- NbIr3 in P63/mmc: DFT (r2SCAN) reflectance (λ = 450 nm) 59 %, reflectance (λ = 550 nm) 57 %, reflectance (λ = 633 nm) 56 %, reflectance (λ = 650 nm) 56 %
- Ca<sub>2</sub>TiIr<sub>3</sub>Ge<sub>4</sub> in P-4m2, tetragonal: DFT (r2SCAN) reflectance (λ = 450 nm) 51 %, reflectance (λ = 550 nm) 52 %, reflectance (λ = 633 nm) 61 %, reflectance (λ = 650 nm) 61 %
- Pt<sub>3</sub>Zn<sub>8</sub> in C2/m, monoclinic: DFT (r2SCAN) reflectance (λ = 450 nm) 55 %, reflectance (λ = 550 nm) 52 %, reflectance (λ = 633 nm) 56 %, reflectance (λ = 650 nm) 58 %
- WCrAl in P3m1: DFT (r2SCAN) reflectance (λ = 450 nm) 57 %, reflectance (λ = 550 nm) 58 %, reflectance (λ = 633 nm) 56 %, reflectance (λ = 650 nm) 57 %
- CaNi3AlB in P6/mmm: DFT (r2SCAN) reflectance (λ = 450 nm) 42 %, reflectance (λ = 550 nm) 54 %, reflectance (λ = 633 nm) 57 %, reflectance (λ = 650 nm) 57 %
- MoMn4Al in F-43m: DFT (r2SCAN) reflectance (λ = 450 nm) 56 %, reflectance (λ = 550 nm) 60 %, reflectance (λ = 633 nm) 58 %, reflectance (λ = 650 nm) 57 %
- Ba<sub>2</sub>RhPd<sub>3</sub>As<sub>4</sub> in P-4m2, tetragonal: DFT (r2SCAN) reflectance (λ = 450 nm) 27 %, reflectance (λ = 550 nm) 42 %, reflectance (λ = 633 nm) 50 %, reflectance (λ = 650 nm) 52 %
- Sr<sub>2</sub>LaGa<sub>4</sub> in Immm, orthorhombic: DFT (r2SCAN) reflectance (λ = 450 nm) 45 %, reflectance (λ = 550 nm) 49 %, reflectance (λ = 633 nm) 46 %, reflectance (λ = 650 nm) 46 %
- Sc2Ru6BC in Fm-3m: DFT (r2SCAN) reflectance (λ = 450 nm) 55 %, reflectance (λ = 550 nm) 41 %, reflectance (λ = 633 nm) 43 %, reflectance (λ = 650 nm) 44 %
- SrZnIn<sub>6</sub> in P4/mmm, tetragonal: DFT (r2SCAN) reflectance (λ = 450 nm) 70 %, reflectance (λ = 550 nm) 66 %, reflectance (λ = 633 nm) 68 %, reflectance (λ = 650 nm) 68 %
- Zn<sub>2</sub>In<sub>3</sub>Ga<sub>4</sub> in C2/m, monoclinic: DFT (r2SCAN) reflectance (λ = 450 nm) 86 %, reflectance (λ = 550 nm) 86 %, reflectance (λ = 633 nm) 87 %, reflectance (λ = 650 nm) 87 %
- Ag<sub>2</sub>Zn<sub>3</sub>Al<sub>2</sub> in C2/m, monoclinic: DFT (r2SCAN) reflectance (λ = 450 nm) 75 %, reflectance (λ = 550 nm) 80 %, reflectance (λ = 633 nm) 81 %, reflectance (λ = 650 nm) 81 %
- La<sub>2</sub>AgIn in Pmm2, orthorhombic: DFT (r2SCAN) reflectance (λ = 450 nm) 51 %, reflectance (λ = 550 nm) 58 %, reflectance (λ = 633 nm) 59 %, reflectance (λ = 650 nm) 59 %
- Ca<sub>2</sub>Pd<sub>6</sub>SiB in R-3m, rhombohedral: DFT (r2SCAN) reflectance (λ = 450 nm) 50 %, reflectance (λ = 550 nm) 57 %, reflectance (λ = 633 nm) 50 %, reflectance (λ = 650 nm) 48 %
- Ti4MoRu3 in P4/mmm: DFT (r2SCAN) reflectance (λ = 450 nm) 56 %, reflectance (λ = 550 nm) 60 %, reflectance (λ = 633 nm) 60 %, reflectance (λ = 650 nm) 59 %
- SrCu<sub>8</sub>As<sub>4</sub> in I4/m, tetragonal: DFT (r2SCAN) reflectance (λ = 450 nm) 44 %, reflectance (λ = 550 nm) 46 %, reflectance (λ = 633 nm) 42 %, reflectance (λ = 650 nm) 42 %
- Ga<sub>3</sub>Al in Imm2, orthorhombic: DFT (r2SCAN) reflectance (λ = 450 nm) 96 %, reflectance (λ = 550 nm) 96 %, reflectance (λ = 633 nm) 96 %, reflectance (λ = 650 nm) 96 %
- La6Ru2Au in C2/m: DFT (r2SCAN) reflectance (λ = 450 nm) 55 %, reflectance (λ = 550 nm) 57 %, reflectance (λ = 633 nm) 56 %, reflectance (λ = 650 nm) 57 %
- SrCa<sub>3</sub>Pd<sub>2</sub> in C2/m, monoclinic: r2SCAN+rVV10 reflectance (λ = 450 nm) 39 %, reflectance (λ = 550 nm) 59 %, reflectance (λ = 633 nm) 64 %, reflectance (λ = 650 nm) 64 %
- HoMoC<sub>2</sub> in Pnma, orthorhombic: DFT (r2SCAN) reflectance (λ = 450 nm) 47 %, reflectance (λ = 550 nm) 48 %, reflectance (λ = 633 nm) 50 %, reflectance (λ = 650 nm) 50 %
- Mg<sub>2</sub>Ni<sub>3</sub>Sn in P6<sub>3</sub>/mmc, hexagonal: DFT (r2SCAN) reflectance (λ = 450 nm) 50 %, reflectance (λ = 550 nm) 50 %, reflectance (λ = 633 nm) 58 %, reflectance (λ = 650 nm) 60 %
- Sc<sub>2</sub>Pd<sub>3</sub>Cu in P-3m1, trigonal: DFT (r2SCAN) reflectance (λ = 450 nm) 39 %, reflectance (λ = 550 nm) 41 %, reflectance (λ = 633 nm) 43 %, reflectance (λ = 650 nm) 43 %
- LaMgBi<sub>2</sub> in P4/mmm, tetragonal: r2SCAN+rVV10 reflectance (λ = 450 nm) 48 %, reflectance (λ = 550 nm) 46 %, reflectance (λ = 633 nm) 57 %, reflectance (λ = 650 nm) 60 %
- Zr<sub>6</sub>CuSe<sub>2</sub> in P-62m, hexagonal: DFT (r2SCAN) reflectance (λ = 450 nm) 52 %, reflectance (λ = 550 nm) 55 %, reflectance (λ = 633 nm) 56 %, reflectance (λ = 650 nm) 56 %